| compound | symmetry | case | observed | theory | remark | result |
|---|---|---|---|---|---|---|
| zinc selenide | - | under biaxial strain of -0.5% in the (001) plane | ZnSe (F-43m): band gap = 2.7 eV (p-type) | GW (G0W0@PBEsol) | - | calculated E_g^dir 2.067 eV |
| YSc4GaN6 | Cmmm | - | - | GGA-PBEsol | - | Hill-averaged shear modulus G_H 140.8 GPa; polycrystalline Young's modulus (Hill) 341.8 GPa; Voigt-Reuss-Hill Poisson ratio ν_VRH 0.214; aggregate compressional wave velocity V_P 8.731 km s⁻¹; polycrystalline shear wave velocity 5.266 km s⁻¹; Debye temperature derived from elastic moduli 767.6 K |
| zirconium triselenide | - | two-dimensional structure, strained -0.8% along both in-plane axes | - | GGA-PBE | - | electron affinity 5.14 eV |
| PbTiCSn | P3m1 | P = 2 GPa | - | rev-vdW-DF2 | - | density of states within about 0.4 eV of the Fermi energy 0.592 states/eV per atom |
| indium monosulfide | - | two-dimensional structure, uniaxial strain ε_yy = +0.75%, y in-plane and ⊥ shortest lattice vector | - | GGA-PBEsol | - | calculated E_g^dir 1.986 eV |
| NbW2MoSi8 | Cmmm | - | - | SCAN | doubtful: the average over energy may be far from the value at the Fermi level itself, and can even change the other way | density of states within about 0.4 eV of the Fermi energy 0.225 states/eV per atom |
| ordered Hf₀.₂₅Zr₀.₅Ti₀.₂₅O₂ | P2/m | +2% biaxial (001) strain at constant perpendicular cell length | - | r2SCAN meta-GGA | - | energy difference ΔE with respect to the unstrained lattice 15.41 meV atom⁻¹; mean in-plane stress σ_∥ (positive = tensile) 9.742 GPa |
| Sr2TiSnO6 | P4/mcc | - | - | SevenNet-l3i5 (machine-learned potential) | - | formation energy from the elements -2.67 eV per atom |
| ordered Na₂AuSb₀.₅As₀.₅ | Amm2 | - | - | PET-MAD-S 1.6 (machine-learned potential) | - | lowest Γ-point phonon frequency excluding acoustic modes (imaginary reported as negative) 45.69 cm-1 |
| FeCoAl2 | Pmc21 | - | - | vdW-DF-cx | - | density of states within about 0.2 eV of the Fermi energy 0.876 states/eV per atom; near-E_F spin polarization -47.52 %; max. atomic spin moment m_s 1.911 μ_B |
| NiPt₂PdSi₄ | Pm | P = 8 GPa | - | GGA-PBEsol | - | density of states within about 0.2 eV of the Fermi energy 0.254 states/eV per atom |
| tetragonal BaTiO3 | P4mm | -1.2% biaxial strain in the (110) plane | - | GGA-PBEsol | - | hole effective mass m_h* harmonically averaged over directions 1.188 mₑ |